Ni3S (Cmcm), +4.5% biaxial strain in the (001) plane
functional: hybrid DFT (HSE06)
calculated E_g: 0.0 eV

Li2CaOSe (P4/mmm)
functional: MS-PBEl
reciprocal of the direction-averaged inverse hole effective mass: 0.713 m_0

TiPtCu (P4/nmm, #129)
functional: SG4
ΔE_f: -0.6 eV per atom

LiBa2AgBr6 (R3, #146)
functional: DFT (PBEsol)
CBM effective mass: 0.34 m_0